Computed values

Task: estimate the rev-vdW-DF2 result for NO at an selenium site in freestanding monolayer 2H-WSe2 (remark: a lower bound, as the guest's own compounds aren't counted; not checked against measurements).
Answer: neutral formation energy, W-rich, with N from N2 gas and O from O2 gas -0.10 eV and neutral formation energy, Se-rich, with N from N2 gas and O from O2 gas 0.64 eV

Task: estimate the rev-vdW-DF2 result for CH at an tellurium site in freestanding monolayer 2H-MoTe2 (remark: a carrier spreads over the cell; not checked against measurements).
Answer: formation energy when neutral (from graphite, H2 gas and solid Te) 1.79 eV

Task: estimate the HSE result for a single NH-for-Se substitution in freestanding 1L InSe (remark: a lower bound, as the guest's own compounds aren't counted; not checked against measurements).
Answer: neutral formation energy, In-rich, with N from N2 gas and H from H2 gas -0.29 eV and neutral formation energy, Se-rich, with N from N2 gas and H from H2 gas 1.00 eV

Task: estimate the rev-vdW-DF2 result for substitutional Fe on the Mo site in freestanding 2H-MoS2 monolayer (remark: a lower bound, as the guest's own compounds aren't counted; not checked against measurements).
Answer: formation energy at q = 0 under molybdenum-rich conditions with body-centered cubic iron as the Fe source 3.00 eV and formation energy at q = 0 under sulfur-rich conditions with body-centered cubic iron as the Fe source 0.33 eV

Q: What does rev-vdW-DF2 give for Ag_ad on free-standing ML 2H-MoSe2 (remark: not checked against measurements)?
A: The defect formation energy in the neutral charge state, with the Ag chemical potential set by fcc Ag is 2.06 eV.

Q: What does HSE give for Au on N's site in free-standing monolayer h-BN (remark: not checked against measurements)?
A: The formation energy when neutral (from fcc Au and N2 gas) is 7.92 eV.

Q: What does rev-vdW-DF2 give for Mo_ad on free-standing ML 2H-WS2 (remark: the same atoms are lower as another defect; not checked against measurements)?
A: The formation energy for charge state q = 0, with μ_Mo from body-centered cubic Mo is 5.74 eV.

Task: estimate the r²SCAN+rVV10 result for substitutional defect Re_Zr in an unsupported 1T-ZrS2 sheet one monolayer thick (remark: a lower bound, as the guest's own compounds aren't counted; not checked against measurements).
Answer: defect formation energy in the neutral charge state, Zr-rich limit, hcp Re reference 4.96 eV and defect formation energy in the neutral charge state, S-rich limit, hcp Re reference -0.23 eV